Simulation summary

[DFT-r2SCAN] BeHgGe2P4 (C2, monoclinic): mean atomic volume = 20 Å³ per atom
[EAM (force field)] ZrAu4 (I4/m), +2% biaxial strain in the (001) plane: mean atomic volume = 19 Å³ per atom